NaReF6 (Fm-3m), (001)-oriented surface, 4.2 Å thick by DFT (r2SCAN) => total magnetic moment per atom 0.25 μ_B/atom
MnN (manganese mononitride) (I4/m), (100)-oriented surface, 11.1 Å thick by DFT (r2SCAN) (remark: doubtful) => total magnetic moment per atom 0.82 μ_B/atom